Calculated properties

We ran SevenNet-l3i5 (machine-learned potential) on BaRbFe4As4 (space group Cmmm) (remark: without LO-TO splitting) and found that its maximum zone-center phonon frequency (no LO-TO splitting) is 274 cm^-1.